First-principles data

Compound & Space group & Case & experiment & Theory & Remark & Result \\
\hline
NbSiC2 & P63mc & - & - & DFT-PBEsol & - & DOS near E$_F$ (about ±0.2 eV) 0.417 states/eV per atom \\
Zn$_4$PdPtLi$_2$ & R$\bar{3}$m, rhombohedral & - & - & DFT-PBE & - & DOS near E$_F$ (about ±0.2 eV) 0.296 states/eV per atom \\
Pd & Fm-3m & at 6 GPa & - & PBE+SOC & - & DOS near E$_F$ (about ±0.2 eV) 2.053 states/eV per atom; average v$_F$ 2.915 10⁵ m/s \\
Mo$_2$PS$_2$ & R$\bar{3}$m, rhombohedral & at 3 GPa & - & PBE+D3(BJ) & - & DOS near E$_F$ (about ±0.2 eV) 0.648 states/eV per atom \\
Al$_2$Mg & I4/mmm, tetragonal & at 4 GPa & - & DFT-PBE & - & DOS near E$_F$ (about ±0.2 eV) 0.389 states/eV per atom; average v$_F$ 10.95 10⁵ m/s \\
Cu$_2$TiSc & P4/mmm, tetragonal & - & - & DFT-PBEsol & - & DOS near E$_F$ (about ±0.2 eV) 1.104 states/eV per atom; average v$_F$ 2.385 10⁵ m/s; electron spin polarization in an energy window around E$_F$ 23.32 %; largest local spin magnetic moment μ$_{spin}$ 0.369 Bohr magnetons \\
ordered Hf$_{0.5}$Zr$_{0.5}$Cl$_3$ & P312, trigonal & - & - & PW91 & - & DOS near E$_F$ (about ±0.2 eV) 0.850 states/eV per atom \\
Ti$_3$TaSi$_4$ & Pmmm, orthorhombic & +2% uniaxial strain along [001], other dimensions held & - & PW91 & - & DOS near E$_F$ (about ±0.2 eV) 0.559 states/eV per atom \\
B1 indium arsenide & - & +0.8% uniaxial strain along [110] & - & DFT-PBEsol & - & DOS near E$_F$ (about ±0.2 eV) 0.563 states/eV per atom; average v$_F$ 8.460 10⁵ m/s; strain energy 0.338 meV atom⁻¹; σ$_{uniaxial}$ (tensile > 0) 0.552 GPa \\
Au$_2$Mn & I4/mmm, tetragonal & at 15 GPa & Au2Mn (CaC2 type, I4/mmm) at ambient pressure: ordered moment = 3 μB (for Mn) & AM05 & - & DOS near E$_F$ (about ±0.2 eV) 0.294 states/eV per atom; average v$_F$ 8.253 10⁵ m/s; electron spin polarization in an energy window around E$_F$ 1.11 %; largest local spin magnetic moment μ$_{spin}$ 3.838 Bohr magnetons \\
ReTa & Cmmm, orthorhombic & -0.5% uniaxial strain along [010] & - & DFT-r2SCAN & - & DOS near E$_F$ (about ±0.2 eV) 0.451 states/eV per atom; average v$_F$ 7.556 10⁵ m/s \\
Cu$_5$Co$_3$Ru$_2$ & P$\bar{6}$m2, hexagonal & +2% biaxial strain in the (10-10) plane, other dimensions held & - & DFT-PBE & - & DOS near E$_F$ (about ±0.2 eV) 0.835 states/eV per atom; electron spin polarization in an energy window around E$_F$ -14.05 %; largest local spin magnetic moment μ$_{spin}$ 1.498 Bohr magnetons; average in-plane stress (σ$_{xx}$ + σ$_{yy}$)/2 (tensile > 0) 7.146 GPa \\
ThSbS & P4/nmm & - & - & DFT-PBEsol & doubtful & DOS near E$_F$ (about ±0.2 eV) 0.452 states/eV per atom \\
VScSi$_2$S$_2$ & P4mm, tetragonal & - & - & RPBE & - & DOS near E$_F$ (about ±0.2 eV) 0.478 states/eV per atom \\
NiCo$_4$Fe$_5$ & P4/mmm, tetragonal & - & - & r2SCAN+rVV10 & - & DOS near E$_F$ (about ±0.2 eV) 0.633 states/eV per atom; electron spin polarization in an energy window around E$_F$ -60.12 %; largest local spin magnetic moment μ$_{spin}$ 3.004 Bohr magnetons \\
NbVO$_4$ & Cmmm, orthorhombic & - & - & SCAN & - & DOS near E$_F$ (about ±0.2 eV) 0.383 states/eV per atom; electron spin polarization in an energy window around E$_F$ 81.29 %; largest local spin magnetic moment μ$_{spin}$ 1.640 Bohr magnetons \\
PbSn$_4$Ge$_3$ & Pm, monoclinic & - & - & r2SCAN+rVV10 & - & DOS near E$_F$ (about ±0.2 eV) 0.073 states/eV per atom \\
Bi$_2$Cu$_2$Ca & P$\bar{3}$m1, trigonal & - & - & DFT (LDA) & - & DOS near E$_F$ (about ±0.2 eV) 0.367 states/eV per atom \\
palladium silicide & P6$_3$/mmc, hexagonal & at 20 GPa & - & DFT (LDA) & - & DOS near E$_F$ (about ±0.2 eV) 0.379 states/eV per atom \\
niobium disulfide & - & 2D sheet & - & DFT (LDA) & - & DOS near E$_F$ (about ±0.2 eV) 0.874 states/eV per atom \\
WOTe & P$\bar{6}$m2, hexagonal & on the lattice of WOSe & - & rev-vdW-DF2 & - & DOS near E$_F$ (about ±0.2 eV) 0.387 states/eV per atom \\
In$_2$PdLa & Cmmm, orthorhombic & on the lattice of LaNiIn2 & - & revPBE & - & DOS near E$_F$ (about ±0.2 eV) 0.674 states/eV per atom \\
Pb$_2$Al$_2$La & P$\bar{3}$m1, trigonal & - & - & DFT-PBE & doubtful & DOS near E$_F$ (about ±0.2 eV) 0.506 states/eV per atom \\
layered perovskite MoSr$_2$O$_4$ & - & +1.2% uniaxial strain along [110] & - & DFT-PBEsol & - & DOS near E$_F$ (about ±0.2 eV) 0.367 states/eV per atom; strain energy 1.026 meV atom⁻¹; σ$_{uniaxial}$ (tensile > 0) 1.981 GPa \\
MoReTe$_4$ & - & 2D sheet & - & DFT-r2SCAN & - & DOS near E$_F$ (about ±0.2 eV) 0.340 states/eV per atom \\
PdCdO$_2$ & P4/mmm, tetragonal & - & - & DFT-PBEsol & - & DOS near E$_F$ (about ±0.2 eV) 0.449 states/eV per atom; average v$_F$ 3.530 10⁵ m/s; Voigt–Reuss–Hill shear modulus 31.40 GPa; polycrystalline Young's modulus (Hill) 88.06 GPa; C$_{11}$ 316.8 GPa; C$_{12}$ 201.3 GPa \\
TaSi3C4 & Cm & - & - & GFN1-xTB (tight binding) & - & DOS near E$_F$ (about ±0.2 eV) 0.542 states/eV per atom \\
NbSi$_2$O$_6$ & C222, orthorhombic & - & - & DFT-PBE & - & DOS near E$_F$ (about ±0.2 eV) 0.299 states/eV per atom; Voigt–Reuss–Hill shear modulus 22.85 GPa; polycrystalline Young's modulus (Hill) 62.97 GPa \\
ZrSnTiSe$_6$ & Cm, monoclinic & - & - & PBE+D3(BJ) & - & DOS near E$_F$ (about ±0.2 eV) 0.224 states/eV per atom \\
beta-PdBi$_2$ & - & -2.4% biaxial strain in the (001) plane & - & PBE+D3(BJ) & - & DOS near E$_F$ (about ±0.2 eV) 0.398 states/eV per atom; average v$_F$ 9.176 10⁵ m/s; strain energy 8.313 meV atom⁻¹; average in-plane stress (σ$_{xx}$ + σ$_{yy}$)/2 (tensile > 0) -2.377 GPa \\
germanium carbide & Pm, monoclinic & - & - & DFT-r2SCAN & - & DOS near E$_F$ (about ±0.2 eV) 0.213 states/eV per atom \\
Ta$_4$C$_5$ & I4/m, tetragonal & -2% biaxial strain in the (001) plane & - & DFT (LDA) & - & DOS near E$_F$ (about ±0.2 eV) 0.394 states/eV per atom \\